MgZnSe2 [P-4m2], Ca on Mg's site, an ordered alloy
functional: r²SCAN+rVV10
distance between Ca and its nearest neighbor Se in the 0 charge state: 2.77 Å
Ca displacement from the ideal lattice site, charge state 0: 0.01 Å

MgZn7Se8 [F-43m], Mo on Zn's site, an ordered alloy, on the 4b site with 4 Se neighbours at a mean 2.47 Å
functional: HSE06
remark: a charge may not be stable
minimum stable charge state: -1 e

rearranged, initially bare monoclinic ZrO2(001) surface at an adsorbed HCl coverage of 5.6 nm⁻², A = 1.07 nm² per surface cell
functional: HSE06//r²SCAN+rVV10
remark: a rebuilt layer, which a real surface needn't reach
shift of the vacuum level from the unmodified surface, relative to the potential deep in the slab: 0.21 eV

Nb in place of one Ni atom 1.7 Å below the ferromagnetic Ni(100) surface
functional: rev-vdW-DF2
remark: this method missed its lab check on pure metals
E_f(Nb_Ni) vs. solid Nb and FM bulk Ni: -1.00 eV
energy of segregation from the corresponding site 5.2 Å deep to this site (negative if favorable): -0.22 eV

short-circuited Ru(0001)/ZrO2(111)/Ru(0001) capacitor with a polar Pca2_1 film, 6 cation planes thick, hcp Ru strained to fit the film, abrupt single-domain model, polarization counted from cubic fluorite, with 1/2 F added for each outermost cation at its top interface, polarized toward the top interface
functional: r²SCAN+rVV10
remark: not checked against measurements; rough, as the potential in the film isn't linear; the film became distorted at an interface
electron barrier shift ΔΦ_e at the upper interface (nonstoichiometric minus stoichiometric): 0.10 eV

a bilayer of GaSe-type GaInS2 (S-Ga-In-S from the bottom) in AbbA BccB stacking, sites lettered from the bottom, anions in capitals
functional: r²SCAN+rVV10
vdW gap d_vdW (atomic plane to atomic plane): 3.088 Å
rigid-layer shear (C) mode frequency: 15.7 cm^-1
interlayer breathing frequency ω_LB in the rigid-layer model: 27.9 cm^-1

zircon-type ZrSiO4, substitutional Cu impurity at the Zr site (Cu_Zr)
functional: DD-RSH-CAM
distance between Cu and its nearest neighbor O in the +1 charge state: 1.88 Å
Cu displacement from the ideal lattice site, charge state +1: 0.48 Å
distance between Cu and its nearest neighbor O in the -2 charge state: 2.10 Å
Cu displacement from the ideal lattice site, charge state -2: 0.11 Å
distance between Cu and its nearest neighbor O in the -3 charge state: 2.24 Å
Cu displacement from the ideal lattice site, charge state -3: 0.00 Å

SiH3N(CH3)2* → N(CH3)2* + SiH3* step on the ScSi(010) slab with Sc and Si in its terminating layer (bulk axis order c < a < b)
functional: harmonic transition-state theory on rev-vdW-DF2
remark: this method missed its lab check on barriers; the saddle has no imaginary mode on a rigid slab
log10 of the forward rate coefficient in s⁻¹ at 200 °C: 10.9
log10 of the forward rate coefficient in s⁻¹ at 300 °C: 11.5
log10 of the forward rate coefficient in s⁻¹ at 400 °C: 12.0
300 °C reverse rate constant per site at unit coverages, log10(k/s⁻¹): 8.0
reactive sticking coefficient at 300 °C (log10): 0.0

amorphous ternary oxide containing indium and gallium in a mole ratio of 3 to 1, O atom (bonded to 1 In and 2 Ga; to 2 In and 1 Ga without the defect; 2.36 Å from the defect) at an O vacancy (charge +2; the missing O was bonded to 2 In and 1 Ga; nearest metals In at 2.3 Å, Ga at 2.3 Å, In at 2.4 Å, Ga at 3.2 Å and In at 3.4 Å)
functional: r²SCAN
remark: such values missed their lab check; a learned potential made the glass; includes a lasting rearrangement of the glass
C_Q(¹⁷O): 5.64 MHz
quadrupolar asymmetry parameter η_Q: 0.56

hydroxylated m-HfO2(-111) slab with 2.3 singly coordinated and 2.3 bridge-bonded OH groups per nm² of surface, O atom (bonded to C, and to Hf of the surface) of intact adsorbed HCHO, adsorbed at a surface density of 0.76 × 10¹⁴ per cm²
functional: r²SCAN ΔSCF on r²SCAN+rVV10 geometries
remark: its lab check passed, but had no case like this; a bond of the surface opens
O 1s BE (vs. E_vac of the adsorbate-free surface, one-point calibration to experiment): 535.82 eV
O 1s binding energy shift relative to the substrate peak: 0.61 eV
O 1s core-level shift excluding final-state screening, relative to the same line of the substrate: -0.28 eV
core-hole screening contribution to the O 1s BE shift relative to the substrate signal: 0.89 eV

PtAl2 [Fm-3m], fluorite-type structure, in shear on (111) along [1-10], other stresses relaxed
functional: r²SCAN
remark: not checked against measurements; in r2SCAN an instability sets in before the peak
critical engineering shear strain at the stress peak: 11.4 %

oxygen vacancy near the interface between amorphous Al2O3 and SnO(001), z = 0.8 Å into a-Al2O3 (z = 0 at interface 2), bonding neighbors: 2 Al
functional: HISS
remark: one site in one model; includes a wider rearrangement of the stack; not converged with the cell's size; a lower structure may be missing; the same calculation in HSE06 missed its lab check
U_eff = E(q+1) + E(q−1) − 2E(q) at q = +1: -0.64 eV

initially bare W(110), after adsorbing 4.7 Br per nm², removal of one surface atom as WBr4(g), 0.85 nm² cell
functional: RPBE//r²SCAN+rVV10
remark: not checked against measurements; an upper bound
lowest-energy removal cost among the sites examined, any ligands taken off the surface: 8.11 eV

B4 ZnO, Li–Ag defect pair (Li_i–Ag_Zn), charge +1, spin 1/2, about Cs symmetry, nucleus: O with 3 Zn at 1.96 to 2.03 Å and 1 Ag at 2.04 Å, 2.04 Å from the atom with the most spin
functional: DD-PBE0 on HSE06 geometries
isotropic hyperfine parameter a for ¹⁷O: -19.7 MHz
¹⁷O anisotropic hfi parameter (A∥ − a)/2: -27.6 MHz
nuclear quadrupole coupling constant of ¹⁷O: -2.25 MHz
atomic spin population (Voronoi partitioning): 0.162 electrons

scandium at the Σ17 (410)[001] symmetric tilt boundary in face-centered cubic copper, Γ = 1/0.79 atoms/nm²
functional: PBEsol
remark: only its sign in r2SCAN was checked against measurements
Δ(2γ_int) per solute atom in the Rice-Wang model, solute at its most stable site on either fracture surface (negative = embrittling): 0.73 eV

cubic Y2O3 [Ia-3], interstitial B, in the growth that favours it most, with chemical potentials relative to the elements of -0.16 eV for B
functional: r²SCAN with HSE06 band edges
remark: a lower state may be missing; not checked against measurements
formation energy in the -2 charge state with the Fermi level at the valence band maximum: 13.59 eV
formation energy in the -3 charge state with the Fermi level at the valence band maximum: 19.12 eV

N vacancy in the interfacial region of pseudomorphic Al0.5Ga0.5N on GaN(0001), 6.0 Å into Al0.5Ga0.5N from interface 1, the Ga-polarity (0001) surface of GaN adjoining Al0.5Ga0.5N, 2 Al + 2 Ga first neighbours
functional: HSE06
remark: one site in one model; a metastable level; this method missed its lab check
thermodynamic charge-state transition energy (+3/+2) from the valence band top of GaN: 0.79 eV
(+3/+2) charge transition level below the CBM of GaN: 2.43 eV
thermodynamic charge-state transition energy (+3/+2) from the valence band top of Al0.5Ga0.5N: 1.02 eV
(+3/+2) charge transition level below the CBM of Al0.5Ga0.5N: 3.13 eV
thermodynamic charge-state transition energy (+2/+1) from the valence band top of GaN: 0.60 eV
(+2/+1) charge transition level below the CBM of GaN: 2.61 eV

BI3(a) → BI2(a) + I(a) on the Mo(110) facet
functional: harmonic transition-state theory on optB88-vdW//rev-vdW-DF2
remark: the same calculation in rev-vdW-DF2 missed its lab check on barriers; no saddle, as the path falls straight to the products; a reactant or product has no intact minimum; further bonds break past the saddle
log10 of the forward rate coefficient in s⁻¹ at 200 °C: 12.8
log10 of the forward rate coefficient in s⁻¹ at 300 °C: 12.8
log10 of the forward rate coefficient in s⁻¹ at 400 °C: 12.8
reactive sticking coefficient at 300 °C (log10): 0.0

(101) surface of α-cristobalite SiO2 with 4.9 Q³ silanols/nm², band of the symmetric N-C stretch of CH3 bonded to N (2 modes per cell) at the reacting site after the step O-Mo(NMe2)3* → O-MoH(NMe2)2* + MeN=CH2 (earlier: Mo(NMe2)4 binds at O-H and loses NMe2 as HNMe2), A_cell = 1.6 nm²
functional: PBEsol
remark: such values missed their lab check in r2SCAN+rVV10; the product may have lower forms
harmonic band position averaged over modes with intensities as weights: 945 cm^-1

rutile TiO2 with 1 Ti replaced by Sc and 1 by V in a supercell of 16 formula units, lowest-energy config. found, stress = 0, SG Cm, ideal rutile axes, a ≤ b
functional: PBEsol
remark: the same calculation in r2SCAN+rVV10 missed its lab check; the cell is polar, so this may be a frozen ferroelectric's response; undoped rutile TiO2 comes out much too soft
soft phonon frequency for polarization along a: 53 cm^-1
soft-mode frequency (E ∥ b): 53 cm^-1
soft-mode frequency along the c axis: 53 cm^-1
fractional soft-mode contribution to ε_ion along a: 0.28
soft-mode fraction of the ionic dielectric tensor component ε_ion,bb: 0.28
relative contribution of the soft mode to the lattice dielectric constant along c: 0.25

CH2N adsorbed on Si/Ti-terminated Ti5Si3(0001)
functional: r²SCAN+rVV10//rev-vdW-DF2
remark: the same calculation in rev-vdW-DF2 missed its lab check; run without spin, with rev-vdW-DF2's change with spin added; the program warned about an electronic state
formation energy relative to CH4(g), NH3(g) and H2(g): -0.53 eV

clean α-Al2O3(1-102) surface, etch step Cl2(g) → Cl (on 1 Al) + Cl (on 1 O) (Cl2 breaking its Cl-Cl bond), 1.22 nm² slab model
functional: r²SCAN+rVV10
zero-point contribution to the activation barrier measured from the adsorbed reactant: -0.02 eV
vibrational zero-point correction to the saddle-point energy relative to the infinitely separated reactants: 0.00 eV
ΔZPE for reactant adsorption: 0.02 eV
ZPE(product) − ZPE(separated reactants): 0.01 eV

single Ca atom on free-standing ML 1T-PtSe2 with a top-bottom Se vacancy pair at the shortest possible separation, adsorption site, 46-atom periodic sheet
functional: HSE06+rVV10 on r²SCAN+rVV10 geometries
highest occupied molecular orbital (HOMO) energy with respect to the vacuum on the atom's side of the sheet: -5.20 eV
E_LUMO − E_vac (atom side): -4.27 eV

HfSi2 [Cmcm, no. 63], freestanding nanowire (growth direction [001], diameter 1.3 nm), wire stoichiometry Hf10Si20, 30 atoms in the 1D unit cell
functional: PBEsol on rescaled r²SCAN geometries
DOS at E_F: 0.385 states/(eV atom)

the gas-phase ligand exchange GeCl2(CH3)2 + Al(CH3)3 → GeCl(CH3)3 + Al(CH3)2Cl
functional: ωB97X-D3(BJ)
singlet TS entropy relative to isolated reactants (T = 298 K, p = 1 bar): -194.7 J/(mol K)
ΔZPE‡ (singlet, relative to separated reactants): 8.4 kJ mol⁻¹

hexagonal La2O3 [P-3m1], Sn on La's site, net spin 0 μB at charge -1 and 1 μB at charge -2, in a metastable form at charge -1
functional: r²SCAN
remark: one charge is never the lowest (negative U); one charge would lose its carrier to a band; such values missed their lab check
energy released on relaxing charge state -1 from the equilibrium geometry of charge state -2 to its own: 1.76 eV
S (q = -1, from the q = -2 geometry): 76
effective vibrational quantum ħΩ at charge -1 along the generalized coordinate Q between charge states -1 and -2: 20 meV
effective vibrational quantum ħΩ at charge -2 along the generalized coordinate Q between charge states -1 and -2: 13 meV

Ge(100)-(2×1), with one Cl on each dimer atom, etch step (*Ge)2(*GeCl)GeCl + Cl2(g) → (*Ge)(*GeCl)GeCl2 + *GeCl (Cl2 breaking the Ge-Ge back bond), 1.28 nm² cell
functional: r²SCAN+rVV10
remark: not checked against measurements
ΔE_ads before reaction (negative if bound): -0.19 eV
energy change from the separated reactants to the product: -1.59 eV

hydrogen transfer from adsorbed CH3OH to the Si-terminated HfSi(210) surface (b < c < a setting) to form adsorbed CH3O
functional: r²SCAN+rVV10//rev-vdW-DF2
remark: the same calculation in rev-vdW-DF2 missed its lab check
activation energy (E_a) relative to the adsorbed reactant state: 0.59 eV
apparent activation energy relative to the gas-phase reactant: -0.68 eV

amorphous ternary oxide containing gallium and zinc in a mole ratio of 1 to 5, hydroxyl's O at interstitial H (charge +1)
functional: LAK on r²SCAN geometries
remark: such values missed their lab check; a learned potential made the glass; some sites include a lasting rearrangement of the glass
mean absolute nuclear quadrupole coupling constant C_Q of oxygen-17 across 28 sites: 5.67 MHz
¹⁷O NMR quadrupolar coupling magnitude abs(C_Q), lowest of 28 sites: 4.05 MHz
upper end of the range of ¹⁷O C_Q magnitudes across 28 sites: 7.03 MHz
1σ spread in the magnitude of C_Q(¹⁷O) across 28 sites: 1.00 MHz
mean magnitude of the ¹⁷O quadrupolar coupling constant C_Q over the 5 sites coordinated by 1 Ga and 2 Zn: 5.54 MHz
size of the quadrupole coupling C_Q of ¹⁷O, mean over the 19 sites where it's bonded to 3 Zn: 5.64 MHz

rutile SnO2 [P42/mnm], Al on Sn's site, net spin 1 μB at charge 0 and 0 μB at charge -1
functional: DD-r²SCAN
remark: such values missed their lab check
vertical emission energy for radiative electron capture at charge state 0: 1.18 eV
Franck-Condon photoionization energy for electron release from charge -1: 3.64 eV
vertical photoluminescence energy for hole capture at charge -1: 0.35 eV
vertical absorption energy for exciting a valence band electron to the defect at charge 0: 2.81 eV

a-InGaZnO (In:Ga:Zn = 1:3:6), O atom (bonded to 1 Ga and 2 Zn; 3.54 Å from the defect) at an O vacancy (charge 0; the missing O was bonded to 2 Ga and 1 Zn; nearest metals Ga at 1.5 Å, Ga at 1.6 Å, Zn at 2.4 Å, Ga at 3.3 Å and Zn at 3.5 Å)
functional: r²SCAN
remark: not checked against measurements; a learned potential made the glass; with the core hole its sign may differ
initial-state contribution to the O 1s binding energy shift from the average over O atoms in the defect-free film: 0.03 eV
change in the atom's initial-state O 1s binding energy on introducing the defect: 0.21 eV

amorphous Ga-Zn oxide (Ga:Zn = 1:1), Zn atom (bonded to 4 O at 1.92 to 2.13 Å), defect-free, quenched sample 6
functional: LAK on r²SCAN geometries
remark: such values missed their lab check; a learned potential made the glass
⁶⁷Zn quadrupolar coupling constant C_Q: 32.3 MHz